Compound & Case & Theory & Remark & Bader charge of Cu (ground state) [e] & Bader charge of Cu (with the core hole, counting its charge) [e] \\
\hline
clean Cu(100) & surface Cu atom (bonded to 8 Cu, and to N of the adsorbate; level with the adsorbate-free surface's top heavy atom; one of 4 alike) beside reacted NF3 (split into FN (on Cu) and 2 × F (on Cu)), coverage 0.99 × 10¹⁴ cm⁻² & r2SCAN on r2SCAN+rVV10 geometries & other products may be lower & 0.25 & 0.71 \\